[DFT (r2SCAN)] Sr8In2Sn (space group C2/m): spin contribution to the total magnetic moment with SOC = 1.85 μB per formula unit